NiSiP2 (#115), C222 ordered phase / BEEF-vdW (remark: doubtful: it includes the strain energy of another functional's geometry) / configurational energy (P-4m2 ordering taken as zero) -0.043 meV/atom
In4PAsSb2 (#121) / revPBE0 (remark: doubtful: it includes the strain energy of another functional's geometry) / configurational energy (P-4m2 ordering taken as zero) -6.970 meV/atom
rubidium calcium magnesium antimonide Rb2CaMgSb2 (#11) / PET-MAD-S 1.6 (machine-learned potential) / configurational energy (P-4m2 ordering taken as zero) 6.352 meV/atom
Mn2IrCo2PdGa2 (P4mm) / MACE-MPA-0 (machine-learned potential) / configurational energy (P-4m2 ordering taken as zero) 46.58 meV/atom
Cd4S2SeTe (I-42m) / GGA-PBEsol / configurational energy (P-4m2 ordering taken as zero) -4.008 meV/atom / m_h* (harmonic average over directions) 0.185 m₀
silver gallium ditelluride (#216) / r²SCAN / configurational energy (P-4m2 ordering taken as zero) 79.51 meV/atom
cesium barium cadmium arsenide Cs2BaCdAs2 (#107) / MS1 (remark: doubtful: it includes the strain energy of another functional's geometry) / configurational energy (P-4m2 ordering taken as zero) 15.98 meV/atom
Ga3BP4 (P-4m2), Pmm2 order / HSE06 (remark: doubtful: it includes the strain energy of another functional's geometry) / configurational energy (P-4m2 ordering taken as zero) 0.010 meV/atom
Mg4SSe2Te (#21), C222 ordered phase / HSE06 / configurational energy (P-4m2 ordering taken as zero) -3.458 meV/atom
NbMoCu2Al4 intermetallic (#21) / HSE06 (remark: doubtful: it includes the strain energy of another functional's geometry) / configurational energy (P-4m2 ordering taken as zero) -6.320 meV/atom
Ti2Rh2Co2ZnAl (Imma) / HSE06 (remark: doubtful: it includes the strain energy of another functional's geometry) / configurational energy (P-4m2 ordering taken as zero) -5.533 meV/atom